Relaxed structures from a DFT study of the aqueous cleavage of the Si-N bond of Si(OH)3-NHSiH3 (a cluster model of silicon nitride) by OH⁻; 6 further explicit waters

They can include metastable forms and fragments. Learned potentials proposed many of the starting structures.

The reactants' complex (20 H, 1 N, 10 O and 2 Si atoms, charge -1, singlet), relaxed in B3LYP-D4 in a continuum of water:
33
pbc="F F F"
O 1.781 -0.831 -0.579
Si 1.112 0.698 -0.476
O 1.092 1.215 -2.047
O -0.326 0.67 0.226
N 2.177 1.736 0.397
Si 1.906 2.568 1.885
O 1.788 -2.129 1.845
O 0.212 -2.612 -2.041
O -0.818 -1.358 1.779
O -1.808 2.686 1.126
O -2.367 0.111 -1.363
O -0.656 -0.386 -3.497
O -2.091 -2.514 -0.43
H 1.882 -1.303 0.284
H 0.525 0.682 -2.656
H -0.648 -0.526 1.222
H 3.113 1.847 0.007
H 1.244 1.693 2.887
H 1.054 3.78 1.742
H 3.223 3.002 2.418
H 2.274 -1.638 2.526
H -0.592 -2.667 -1.474
H 0.824 -2.034 -1.529
H 0.837 -1.892 1.985
H -1.317 -1.067 2.557
H -2.697 2.464 0.816
H -1.23 1.945 0.782
H -1.614 0.381 -0.751
H -3.066 0.769 -1.241
H -0.341 -1.245 -3.128
H -1.397 -0.151 -2.894
H -1.697 -2.244 0.43
H -2.379 -1.654 -0.809

The products' complex (20 H, 1 N, 10 O and 2 Si atoms, charge -1, singlet), relaxed in B3LYP-D4 in a continuum of water:
33
pbc="F F F"
O 0.984 0.558 1.542
Si -0.256 1.195 0.649
O -1.605 1.099 1.607
O 0.069 2.807 0.505
N 2.976 -0.656 0.076
Si 2.842 -2.383 0.248
O -2.333 -1.583 1.812
O -0.442 0.457 -0.758
O -1.456 -1.96 -0.715
O -2.006 1.626 -2.515
O 0.16 -1.573 3.17
O 1.566 0.239 -2.463
O -1.5 4.053 -1.383
H 1.736 0.139 1.026
H -1.966 0.193 1.733
H -0.491 3.307 -0.138
H 3.874 -0.25 0.349
H 1.447 -2.763 -0.077
H 3.751 -3.163 -0.637
H 3.152 -2.734 1.655
H -3.228 -1.912 1.977
H -1.038 -1.04 -0.758
H 2.715 -0.29 -0.85
H -1.438 1.137 -1.839
H -0.706 -2.573 -0.702
H -2.103 -1.84 0.879
H -2.907 1.299 -2.376
H -0.739 -1.704 2.807
H 0.502 -0.813 2.648
H 1.735 1.126 -2.81
H 0.803 0.354 -1.82
H -2.309 4.424 -0.998
H -1.79 3.224 -1.847

An intermediate (20 H, 1 N, 10 O and 2 Si atoms, charge -1, singlet), relaxed in B3LYP-D4 in a continuum of water:
33
pbc="F F F"
O -0.179 -0.616 -1.692
Si -1.3 -0.276 -0.442
O -0.798 0.682 0.873
O -1.743 1.19 -1.328
N -2.945 -0.855 -0.538
Si -4.251 -0.001 -1.26
O -0.739 -1.791 0.363
O 1.81 -2.517 0.574
O 0.747 -0.28 3.019
O 1.017 2.645 0.31
O 3.467 -0.435 -0.132
O 1.888 1.099 -1.882
O 2.777 1.235 1.967
H 0.25 -1.477 -1.582
H -0.347 0.214 1.609
H -1.885 1.948 -0.748
H -3.152 -1.786 -0.181
H -4.556 1.314 -0.634
H -5.469 -0.846 -1.07
H -4.13 0.223 -2.726
H -1.211 -2.001 1.18
H 1.895 -3.289 -0.004
H 0.848 -2.246 0.509
H 0.458 0.132 3.846
H 1.518 0.267 2.718
H 0.292 2.004 0.52
H 1.381 2.288 -0.528
H 2.992 0.082 -0.82
H 2.87 -1.197 0.069
H 2.085 1.322 -2.804
H 1.096 0.497 -1.907
H 2.202 1.85 1.451
H 3.115 0.62 1.271

An intermediate (20 H, 1 N, 10 O and 2 Si atoms, charge -1, singlet), relaxed in B3LYP-D4 in a continuum of water:
33
pbc="F F F"
O -1.623 2.166 0.239
Si -0.325 1.054 0.638
O -1.42 -0.106 1.206
O 0.354 0.851 -0.809
N 1.1 -0.337 1.461
Si 1.195 -0.442 3.233
O 2.298 -0.698 -1.502
O 0.407 2.065 1.774
O -1.322 -2.558 -0.167
O 1.38 -3.073 -0.567
O -3.36 0.937 -1.571
O -1.212 -0.72 -2.354
O 0.141 2.83 -2.525
H -1.333 2.893 -0.33
H -2.342 0.167 1.09
H 1.542 -0.068 -1.23
H 0.907 -1.245 1.028
H -0.12 -0.157 3.839
H 2.212 0.522 3.7
H 1.609 -1.815 3.618
H 2 -0.041 1.073
H -0.064 2.903 1.88
H 2.32 -0.67 -2.47
H -1.355 -1.745 0.384
H -0.363 -2.774 -0.237
H 1.764 -2.229 -0.928
H 1.938 -3.305 0.19
H -2.709 0.301 -1.945
H -2.821 1.424 -0.906
H -0.614 -0.117 -1.83
H -1.337 -1.476 -1.742
H 0.236 2.079 -1.859
H 0.919 3.387 -2.381
